DFT results

Within r²SCAN with HSE06 band edges, Se on O's site in alpha-quartz SiO2 in P3221 (remark: a charge may not be stable; the carriers may be the host's own; the host's gap may be too narrow; the carriers probably lie mostly on the host's atoms) is found to have a transition level above valence band (0/-2) of 7.65 eV and a transition level below conduction band (0/-2) of 0.14 eV.

a single Ru adatom on Ru(0001) with Co in a quarter of its top layer was studied in transition-state theory on RPBE with PBEsol's prefactor (remark: not checked against measurements; the added element's arrangement is assumed), where its rate per path of hopping in the easiest direction (25 °C) equals 560 s⁻¹, its rate per path of hopping in the easiest direction (100 °C) equals 52000 s⁻¹, its rate per path of hopping in the easiest direction (250 °C) equals 9.2e+06 s⁻¹ and its rate per path of hopping in the easiest direction (400 °C) equals 1.6e+08 s⁻¹.

interstitial H in amorphous InGaZnO4 of low density (4.75 g/cm³) (mean over sites) was studied in HSE06 (remark: a learned potential made the glass; not checked against measurements; in r2SCAN it would probably ionise first at some sites; a larger cell would probably lower r2SCAN's barrier at some sites), where its lowest single-hop barrier (charge -1, from H on metal to a hydroxyl) equals 1.22 eV.

Within rev-vdW-DF2, the band of the N-C stretch of CH3 bonded to N (mixed with the N-C stretch of CH2 bonded to C and N; skeletal bend at Hf bonded to three N and O; the higher in wavenumber of 2 such; 2 modes per cell) at the reacting site after the step O-H* + Hf(NEtMe)4 → O-Hf(NEtMe)3* + HNEtMe on Si(100)-2×1 saturated with one OH and one H per dimer (OH groups aligned on one side of the row) (cell area 1.2 nm²) (remark: the product may have lower forms) is found to have a mean length of the stretching bonds of 1.456 Å.

the surface reaction CH(a) → C(a) + H(a) on the Mo(111) facet was studied in r²SCAN+rVV10//rev-vdW-DF2 (remark: the same calculation in rev-vdW-DF2 missed its lab check), where its activation barrier from the adsorbed reactant equals 0.78 eV.

The reaction HfCl4 → HfCl3* + Cl* at a full inhibitor layer of pyridine (bound by pyridine → C5H4N* + ½ H2; 4.7 per nm²), less one molecule per cell, on bare Cu(111) (1.48 nm² cell) was studied in r²SCAN+rVV10 (remark: the inhibitors move aside, over an unknown barrier), where its reacting Hf-Cl distance at the transition state equals 4.37 Å and its reacting Cl-Cu distance at the transition state equals 3.11 Å.

Within PBEsol (partly with r²SCAN force constants) + T-matrix and Boltzmann transport, zinc at the silicon position (Zn_Si) in β-trisilicon tetranitride in P63/m, No. 176 (charge state -2, free-carrier scattering neglected, defect concentration 1 × 10²⁰ cm⁻³, directionally averaged) (remark: the same calculation in r2SCAN missed its lab check on dopants that give free carriers; may not be converged in the phonon mesh; this method makes the pure crystal's conductivity far too high) is found to have a lattice thermal conductivity at 300 K (with only the defect's mass change) of 111 W/(m K).

Within PBEsol ΔSCF on r²SCAN+rVV10 geometries, an S atom (in C4H9S; bonded to C, and to Zr of the surface; accepting an H bond from O) of reacted BuSH (split into C4H9S (on Zr) and H (on O)) on surface-hydroxylated m-ZrO2(-111) (4.5 OH_br/nm²) (areal coverage of 0.75 per square nanometer) (remark: not checked against measurements; other products may be lower) is found to have a core-level S 2p3/2 binding-energy shift (relative to S bonded to H and C in gaseous BuSH) of -3.09 eV.